DFT results

r2SCAN gives TiMo$_{3}$W$_{2}$PtAl (space group Pm, #6) an a-axis lattice constant of 4.972 angstrom, a cell parameter along the b axis of 4.984 angstrom, a length of lattice vector c of 4.990 angstrom, a density of 12.43 g/cc, a mean NN distance of 2.541 angstrom and a β angle of the conventional unit cell of 90.10 degrees.
r2SCAN gives InAl$_{4}$As$_{4}$Sb (space group I$\bar{4}$m2, #119) (external pressure of 8 GPa) an a-axis lattice constant of 4.016 angstrom, a length of lattice vector c of 28.35 angstrom, a density of 4.679 g/cc, a mean NN distance of 2.429 angstrom, a min. In–1NN distance of 2.543 angstrom and a maximum distance from In to its first-shell neighbors of 2.543 angstrom.